Simulation summary

r2SCAN gives filled skutterudite YFe$_4$P$_{12}$ a net spin moment of 0.00 μB/atom.
r2SCAN+rVV10 predicts that Cs$_3$B$_3$Se$_{10}$ (P-1, No. 2) has a net spin moment of 0.00 μB/atom.
r2SCAN+rVV10 predicts that CsBSe3 (P21/c) has a net spin moment of 0.00 μB/atom.
r2SCAN predicts that Sc$_3$MgCd$_4$ (P4/mmm, No. 123) (remark: the magnetic order is undecided) has a net spin moment of 0.00 μB/atom.
r2SCAN gives HfZr3O8 (I-42m) a net spin moment of 0.00 μB/atom.
r2SCAN+rVV10 gives rock-salt niobium carbide a net spin moment of 0.00 μB/atom.
r2SCAN predicts that Th2Cu5Al5 (Pmmm) has a net spin moment of 0.00 μB/atom.
HSE06 predicts that TiSn$_8$GeO$_{20}$ (Cmm2, No. 35) has a net spin moment of 0.00 μB/atom.
r2SCAN predicts that V$_4$SiC$_3$ (P6$_3$/mmc, No. 194) has a net spin moment of 0.00 μB/atom.
r2SCAN predicts that antiperovskite Ti$_3$TlC has a net spin moment of 0.00 μB/atom.
r2SCAN gives Na2CdSnS4 (I-4) a net spin moment of 0.00 μB/atom.
r2SCAN+rVV10 predicts that CaCuSeF (P4/nmm) has a net spin moment of 0.00 μB/atom.